With r²SCAN+rVV10, we obtain for the reaction AlH2* + F* + H2(g) → AlH3* + HF(g) at a top Al atom (originally bonded to 3 O and 3 F) on fluorinated α-Al2O3(0001), with 15.3 F per nm² (1.37 nm² cell) (remark: not checked against measurements) a reaction energy of the ligand's uptake of 2.20 eV. With ωB97M-V//r²SCAN+rVV10, we obtain for the reaction Hf* + F* + SiCl4(g) → HfCl* + SiFCl3(g) at a top Hf atom (originally bonded to 5 F and 1 O) on amorphous HfO2 with 6.7 F per nm² (1.19 nm² cell) (remark: not checked against measurements; one patch of a glass that a learned potential made; the surface is metastable, as it has a lower form) a reaction energy of the ligand's uptake of -0.39 eV.